Ag2SnGeAs2 (space group P1) by MACE-MPA-0 (machine-learned potential) => volume 23.5 Å³/atom